Cu2Ge0.733Sn0.267Te3 [Imm2], random alloy / r2SCAN+rVV10 / atomic volume 26.9 Å³/atom
(101)-oriented tetragonal GdTl surface [P4/mmm], GdTl-terminated, with GdTl beneath / DFT (r2SCAN) / shift of the outer Tl atoms toward the vacuum, relative to the slab midplane 0.05 Å / shift of the outer Gd atoms toward the vacuum, relative to the slab midplane -0.03 Å
In2Te3 [Imm2], (130) surface, ending in In over Te, from the bulk band edges / r2SCAN+rVV10 / electron affinity (EA) 4.86 eV
trigonal AgGaP2Se6 [P-31c], Ga-site vacancy (V_Ga) / r2SCAN+rVV10 with HSE06 band edges (remark: further charges may be stable) / unpaired electron count at charge -1 2 / unpaired electron count at charge -2 1
K2AgSb [Cmcm], Sr on Ag's site / hybrid DFT (HSE06) (remark: further charges may be stable) / (+/0) CTL above the VBM 1.37 eV / (+/0) CTL below the CBM 0.33 eV
Ba2Nb5O9 [P4/mmm], O migration by the vacancy mechanism, path: the easiest / r2SCAN on a learned potential's paths / diffusion energy barrier 1.56 eV
β-Ga2O3, pair made of a S dopant on an O site and an O interstitial (S_O–O_i) / PBE0 / complex binding energy for S_O^× + O_i^× → (S_O–O_i)^× (positive means attraction) 1.44 eV / complex binding energy for S_O^× + O_i′′ → (S_O–O_i)′′ (positive means attraction) -0.19 eV
triclinic Bi3IrO7 [P-1], neutral Bi-site vacancy (V_Bi), Bi-rich chemical potentials, position 2i, (x, y, z) = (0.24, 0.56, 0.36) / DFT (r2SCAN) / defect formation energy 3.81 eV